## TiNbGe2(010) surface (Cmmm), 9.4 Å film
DFT-PBE results
density of states within about 0.2 eV of the Fermi level: 0.665 states/eV per atom

## hcp Y(10-10) surface, 6.2 Å film
DFT (r2SCAN) results
density of states within about 0.2 eV of the Fermi level: 1.353 states/eV per atom